Computed values

CuAl3 (space group Pm-3m); PET-OMat-S (machine-learned potential); incompressibility: 106 GPa
GaInSc2S6 (space group P-6m2); MACE-MPA-0 (machine-learned potential); incompressibility: 77 GPa
CdSnSSe (space group R3m); SevenNet-l3i5 (machine-learned potential); incompressibility: 52 GPa
rock-salt SrSe (space group Fm-3m); PBEsol; incompressibility: 46 GPa [experiment: bulk modulus 43 GPa (rock-salt)]
ZrTa (space group Cmmm); PET-OMat-S (machine-learned potential); incompressibility: 121 GPa
PbBaGe2O6 (space group P4/mmm); MACE-MPA-0 (machine-learned potential); incompressibility: 157 GPa
LiYS2 (space group R-3m); PET-MAD-S 1.6 (machine-learned potential); incompressibility: 50 GPa
TiGe3 (space group Pm-3n); PET-OMat-S (machine-learned potential); incompressibility: 89 GPa
Cd4TeSe3 (space group P-43m), on the lattice of Hg4TeSe3; PET-OMAD-S (machine-learned potential); incompressibility: 44 GPa
zinc-blende CdS (space group F-43m); PBE; incompressibility: 53 GPa [experiment: CdS (wurtzite, P63mc): bulk modulus 62 GPa (298 K)]
Al3CuNiCo (space group P3m1); MACE-MPA-0 (machine-learned potential); incompressibility: 164 GPa
WNb3ZrC5 (space group R3m); PET-MAD-S 1.6 (machine-learned potential); incompressibility: 280 GPa
Sc2O3 (space group P-3m1); PBEsol; incompressibility: 182 GPa [experiment: Sc2O3 (Ia-3): bulk modulus 154 GPa]
Al8P3As5 (space group Pm); GFN1-xTB (tight binding); incompressibility: 69 GPa
HfSiC2 (space group Cm); PET-OMAD-S (machine-learned potential); incompressibility: 162 GPa
BiLiO3 (space group R-3); SevenNet-0+D3(BJ) (machine-learned potential); incompressibility: 71 GPa
Al2NiRh (space group C2/m); PET-OMat-S (machine-learned potential); incompressibility: 148 GPa
IrRuO4 (space group Cmmm); MACE-MPA-0 (machine-learned potential); incompressibility: 254 GPa
ScInN2 (space group P4/mmm); PET-OMAD-S (machine-learned potential); incompressibility: 182 GPa
Cd6S2Se3Te (space group P3m1); PBEsol; incompressibility: 52 GPa
AlGa5P2As4 (space group R3); GFN1-xTB (tight binding); incompressibility: 59 GPa
Al5P4Sb (space group Imm2); PET-MAD-S 1.6 (machine-learned potential); incompressibility: 72 GPa
Cu4Cl3Br (space group P3m1); GFN1-xTB (tight binding); incompressibility: 57 GPa
Ga4PAs3 (space group Amm2), on the lattice of Al4PAs3; PBEsol; incompressibility: 70 GPa